First-principles data

Q: What does DFT-PBEsol give for a neutral missing Ta atom (V$_{Ta}$) in TiNb$_2$TaC$_4$ [P2/m] (relative to the pure elements, supercell of 32 atoms)?
A: The defect formation energy is 5.91 eV.

Task: estimate the SevenNet-0 (machine-learned potential) result for a neutral Zr antisite on the Pb site (Zr$_{Pb}$) (site 1 of 2) in Pb$_3$ZrTi$_2$O$_9$ [Pmm2] (relative to the pure elements, supercell of 30 atoms).
Answer: defect formation energy -2.76 eV